Within r2SCAN+D3(BJ), Ga2TeSe (P63mc) (-1.6% biaxial strain in the (0001) plane) is found to have a strain energy of 5.324 meV/atom and a mean in-plane stress (negative in compression) of -1.845 GPa.